HfTaS3Se [Pm] | rVV10 | density of states N(E) averaged over approximately E_F ± 0.2 eV: 0.374 states/eV per atom | modulus of rigidity (Hill average): 28.30 GPa | Young's modulus E in the Hill approximation: 69.45 GPa | ν_H: 0.227
Zn₇Ag₅La (100) [C2], thickness t = 4.6 Å | DFT-HSE06 | density of states N(E) averaged over approximately E_F ± 0.2 eV: 0.478 states/eV per atom